DFT results

Fm-3m Pt(111) on R-3 ZnPdF6(01-12) / r²SCAN+rVV10 (remark: this method failed a lab check: work of separation) / work of separation 0.800 J/m²
Fm-3m Au(100) on Pm-3m BaSnO3(100) / r²SCAN+rVV10 (remark: this method failed a lab check: work of separation) / work of separation 1.17 J/m²
Fm-3m RbF(100) on Cmce Ba2PdF6(100) / r²SCAN+rVV10 with HSE06 band edges / valence offset (film less substrate) -1.69 eV / conduction offset (film less substrate) 2.02 eV
Pt3Ge (211) on a MgO (100) substrate / r²SCAN+rVV10 (remark: this method failed a lab check: work of separation) / work of separation 0.939 J/m²
Tl (0001)/AlN (10-10), coincidence cell 3 / r²SCAN+rVV10 with HSE06 band edges (remark: this method failed a lab check: a barrier's change between two metals on one substrate) / electron barrier 2.93 eV / hole barrier 2.71 eV
LiBr (100)/NaYS2 (10-14) / r²SCAN+rVV10 with HSE06 band edges / valence offset (film less substrate) -0.981 eV / conduction offset (film less substrate) 1.97 eV
Ta3WCN3 in Pmm2, partner: Al(001) / r²SCAN+rVV10 / work of adhesion to Al(001) by r2SCAN+rVV10 5.47 J/m²
Pt3Te4 (0001)/LaYO3 (110) / r²SCAN+rVV10 with HSE06 band edges (remark: this method failed a lab check: a barrier's change between two metals on one substrate) / electron barrier 4.11 eV / hole barrier 2.24 eV
K2SiF6 (111) on a Nb2O5 (100) substrate / r²SCAN+rVV10 / work of separation 0.367 J/m² / shortest distance across 2.57 Å / interface dipole -0.956 eV
Ti2AlN (0001)/MgBr2 (0001) / r²SCAN+rVV10 with HSE06 band edges (remark: this method failed a lab check: a barrier's change between two metals on one substrate) / electron barrier 1.22 eV / hole barrier 4.24 eV
TiNi4PtAl2 in I4/mmm, partner: Cu(001), face: (0 0 1) / PBEsol / work of adhesion to Cu(001) by PBEsol 4.24 J/m² / wetting ratio with Cu(001) by PBEsol 1.16
Y5Si3 (10-10) on an YP (100) substrate / r²SCAN+rVV10 / work of separation 1.78 J/m² / shortest distance across 2.69 Å / contact potential -0.822 eV
TaN (10-11) (P-62m) on a CdCN2 (01-12) substrate / r²SCAN+rVV10 / shortest distance across 2.09 Å / interface dipole 0.196 eV
Sr2CdSiF2 in P63/mmc / r²SCAN / bulk modulus 54 GPa
ScN (100)/CaSc2O4 (001) / r²SCAN+rVV10 with HSE06 band edges / valence offset (film less substrate) 1.64 eV / conduction offset (film less substrate) -2.63 eV
NaBr (100)/PbS (100) / r²SCAN+rVV10 with HSE06 band edges / valence offset (film less substrate) -2.67 eV / conduction offset (film less substrate) 2.23 eV